Simulation summary

Task: estimate the r2SCAN on HSE06 geometries result for a zinc-for-boron substitution in cubic BN (spin-1/2 defect with charge 0 in a roughly C_3v configuration).
Answer: N↑ − N↓ summed over all B atoms -0.01 electrons, N↑ − N↓ summed over all N atoms 0.92 electrons and N↑ − N↓ summed over all Zn atoms 0.09 electrons